DFT results

Q: What does PBE give for MnFe2 (space group Cmmm) (+0.5% biaxial strain in the (001) plane)?
A: The atomic volume is 11 A^3/atom.